First-principles data

hybrid DFT (HSE06) gives O-deficient site (V_O) with added H close to the a-SiO<sub>2</sub>/a-InGaZnO<sub>4</sub> interface (a-InGaZnO<sub>4</sub> side of interface 2, d = 2.2 Å) (remark: one site in one model; includes a wider rearrangement of the stack; an unsure charge correction; a lower structure may be missing; the passivant doesn't stay bonded at the defect; not checked against measurements) a binding energy (positive if bound) relative to interstitial H 6.0 Å into the amorphous InGaZnO4 (Fermi level at the VBM of amorphous InGaZnO4) of 0.51 eV and a binding energy (positive if bound) relative to interstitial H 6.0 Å into the amorphous InGaZnO4 (Fermi level at the CBM of amorphous InGaZnO4) of 0.51 eV.